Computed values

Compound  Space group  System  Functional  Calculated occupied-unoccupied gap [eV]
beta-Sn3N4  P63/m  O substituting for N (site 1 of 2), 1 in 16  DFT (PBEsol)  0.000